Computed values

- InTe (Fm-3m): vdW-DF-cx formation energy per atom -0.3 eV/atom; vs experiment: InTe (I4/mcm): formation enthalpy -17.2 kcal/mol (298 K)
- antimonselite (Sb2Se3): r²SCAN-L formation energy per atom -0.3 eV/atom; vs experiment: formation enthalpy -30.5 kcal/mol (298 K, high-temperature calorimetry)
- rutile-type RuO2: HSE06+D3 formation energy per atom -1.1 eV/atom; vs experiment: formation enthalpy -1.054 eV/atom (tetragonal, 298 K)
- LiF (Fm-3m): r2SCAN meta-GGA formation energy per atom -3.2 eV/atom; vs experiment: formation enthalpy -616 kJ/mol, or -3.19 eV/atom (298.15 K)
- ZnBi2B2O7 (Pba2): vdW-DF3-opt2 formation energy per atom -1.9 eV/atom
- tetragonal GdC2: r²SCAN+D4 formation energy per atom -0.3 eV/atom; vs experiment: formation enthalpy -25 kcal/mol (298 K)
- bixbyite La2O3: MS2 formation energy per atom -3.5 eV/atom; vs experiment: La2O3 (P-3m1): formation enthalpy -435 kcal/mol, or -3.77 eV/atom (298 K)
- Cu4KAsS4 (P2_1): DFT (PBE) formation energy per atom -0.4 eV/atom